* CaSrO2 [R-3m]: PET-OMat-S (machine-learned potential) K0 92 GPa